Task: estimate the PET-OMAD-S (machine-learned potential) result for orthorhombic B5P4Sb in No. 44.
Answer: lowest Γ-point phonon frequency excluding acoustic modes (imaginary reported as negative) 129.3 cm^-1

Task: estimate the HSE12s+SOC result for SrYAl4 in F-43m.
Answer: lowest Γ-point phonon frequency excluding acoustic modes (imaginary reported as negative) 144.3 cm^-1

Task: estimate the PBEsol result for tetragonal FePdCu2 in No. 99 (uniaxial [100] strain of +2%, laterally clamped).
Answer: lowest Γ-point phonon frequency excluding acoustic modes (imaginary reported as negative) 119.0 cm^-1

Task: estimate the PBEsol result for CsBrCl2 in R-3m.
Answer: lowest Γ-point phonon frequency excluding acoustic modes (imaginary reported as negative) 53.09 cm^-1, average high-frequency dielectric constant 3.440, static refractive index n(0) averaged over directions 1.855 and birefringence (ne − no) 0.569